First-principles data

With PET-OMAD-S (machine-learned potential), we obtain for orthorhombic In3GaAl2Sb6 (space group Pmm2, no. 25) a bulk modulus of 45 GPa.
With DFT (PBEsol), we obtain for ZrSi2C3 (space group Pmm2) a bulk modulus of 183 GPa.
With SevenNet-0 (machine-learned potential), we obtain for rhombohedral RbAlC2O6 (space group R-3, no. 148) a bulk modulus of 46 GPa.
With DFT (PBEsol), we obtain for tetragonal Gd5In (space group P4/mmm, no. 123) a bulk modulus of 40 GPa.
Calculations on monoclinic Eu2HfZrP4 (space group P2/m, no. 10) with MACE-MPA-0 (machine-learned potential) (remark: not the ground state) yield a bulk modulus of 87 GPa.
With HSE12, we obtain for orthorhombic VWRhPd (space group Pmmm, no. 47) a bulk modulus of 282 GPa.
Calculations on MgTiIrGa (space group F-43m) with r2SCAN meta-GGA yield a bulk modulus of 162 GPa.
With PET-OMAD-S (machine-learned potential), we obtain for tetragonal YNi2Si2 (space group I4/mmm, no. 139) a bulk modulus of 138 GPa.
With PET-OMAD-S (machine-learned potential), we obtain for Ag4InSn3Sb4 (space group Pm) a bulk modulus of 69 GPa.
With HSE06 hybrid DFT, we obtain for rhombohedral LaPtAl4Ge2 (space group R-3m, no. 166) a bulk modulus of 93 GPa.
With PET-OMat-S (machine-learned potential), we obtain for tetragonal VPd2Ag (space group P4/mmm, no. 123) a bulk modulus of 133 GPa.
With PET-OMat-S (machine-learned potential), we obtain for hexagonal Mg3Rh2PtIn3 (space group P-62m, no. 189) a bulk modulus of 90 GPa.
Calculations on cubic ScMnCo4 (space group F-43m, no. 216) with DFT (PBEsol) yield a bulk modulus of 166 GPa.
With PET-OMat-S (machine-learned potential), we obtain for trigonal Pt9Al2In (space group P-3m1, no. 164) a bulk modulus of 202 GPa.
Calculations on SrNiZnAl2 (space group I4mm) with HSEsol yield a bulk modulus of 69 GPa.
Calculations on trigonal HfSn2S3Se3 (space group P3m1, no. 156) with rVV10 yield a bulk modulus of 36 GPa.
With MACE-MPA-0 (machine-learned potential), we obtain for hexagonal PdAgN2 (space group P63/mmc, no. 194) a bulk modulus of 134 GPa.
Calculations on monoclinic Hg2Ge2Sb3As (space group C2, no. 5) with PET-OMat-S (machine-learned potential) yield a bulk modulus of 42 GPa.
Calculations on orthorhombic RuRh3 (space group Pmmm, no. 47) with DFT (PBEsol) yield a bulk modulus of 309 GPa.
With HSE06 hybrid DFT, we obtain for orthorhombic BaSr2S3 (space group Immm, no. 71) a bulk modulus of 48 GPa.
With r2SCAN meta-GGA, we obtain for tetragonal LaCu2BiO2S2 (space group P4mm, no. 99) a bulk modulus of 88 GPa.
Calculations on cubic ZrAuCuZn (space group F-43m, no. 216) with HSE06 hybrid DFT yield a bulk modulus of 134 GPa.
Calculations on tetragonal ZrCuGeSi (space group P4/nmm, no. 129) with HSE06 hybrid DFT yield a bulk modulus of 131 GPa.
With PET-OMAD-S (machine-learned potential), we obtain for bromargyrite (silver bromide) a bulk modulus of 51 GPa. Experiment gives it a bulk modulus of 40.5 GPa.
Calculations on rhombohedral SbAlF6 (space group R-3, no. 148) with DFT (PBEsol) yield a bulk modulus of 15 GPa.
Calculations on orthorhombic yttrium niobate (space group Cmc21, no. 36) with DFT (PBEsol) yield a bulk modulus of 105 GPa.
Calculations on orthorhombic BaSbAs (space group Amm2, no. 38) with HSE06 hybrid DFT yield a bulk modulus of 35 GPa.
Calculations on hexagonal Hf4AgN2S (space group P-6m2, no. 187) with DFT (PBEsol) yield a bulk modulus of 180 GPa.
Calculations on trigonal HfTaNbC3 (space group P3m1, no. 156) with DFT (PBEsol) yield a bulk modulus of 303 GPa.
Calculations on Au3AgNi2 (space group P4/mmm) with HSE06 hybrid DFT (remark: doubtful: the cell isn't fully relaxed) yield a bulk modulus of 123 GPa.
With SevenNet-0 (machine-learned potential), we obtain for tetragonal TiNbGa2As2 (space group P4mm, no. 99) a bulk modulus of 133 GPa.
Calculations on orthorhombic TaW5 (space group Cmmm, no. 65) with EAM (force field) yield a bulk modulus of 288 GPa.